Computed values

| formula | case | functional | remark | harmonic frequency [cm⁻¹] |
|---|---|---|---|---|
| clean Si(111)-2×2 with adatoms | band of the antisymmetric Si-Cl stretch of Cl bonded to Si (one mode per cell) at the reacting site after the step SiH2Cl2(g) → SiHCl2* + H* (at an adatom and the nearest rest atom (bare Si and bare Si)), 1.5 nm² cell | GGA-PBEsol | the product may have lower forms | 554 |